At the PBE0 level, a neutral Sb-on-vanadium antisite defect (Sb_V) in vanadium cobalt antimonide (V4Co5Sb5) (I-4) (28-atom simulation cell) shows a calculated largest energy gap near the Fermi level of 1.865 eV and a calculated electronic gap between occupied and empty levels of 1.865 eV.

According to r2SCAN+D3(BJ), As incorporated on the S sublattice (As_S) (site 1 of 3) in TiPt4S3Se7 (P3m1) (sublattice concentration 1/9) has an a of 3.655 Å, a unit-cell parameter c of 26.77 Å, a doped-site bond distance d_avg, averaged over the 3 nearest neighbours of 2.470 Å and a lattice volume change on a per-atom basis of -0.496 %.

According to rMS-RPBEl, VPt4SSe9 (P3m1) has an electronic density of states near the Fermi level (within about 0.4 eV) of 0.261 states/eV per atom, a spin polarisation of the electronic states near the Fermi level of 49.18 % and a max. atomic spin moment m_s of 1.619 μ_B.

According to PBEsol, a neutral Te vacancy (site 6 of 6) in Mg3Cd2HgTe6 (Cm) (36-atom cell, from the pure elements) has an energy of formation of 3.0 eV.